Calculated properties

## Zn diffusion along the coincidence interface of Ru(0001) with Si-terminated 3C-SiC(111), matched at 4:3 surface cells, rotated by 30°, SiC strained by 1.4% and 1.4%
PBEsol results
remark: the same calculation in r2SCAN missed its lab check; an idealized interface
migration barrier of the pair of substitutional Zn and a vacancy on Ru sites (along [2-1-10]): 1.79 eV
migration barrier of the pair of substitutional Zn and a vacancy on Ru sites (along [01-10]): 1.79 eV
migration barrier of the Zn interstitial or interstitialcy (along [2-1-10]): 1.06 eV
migration barrier of the Zn interstitial or interstitialcy (along [01-10]): 1.06 eV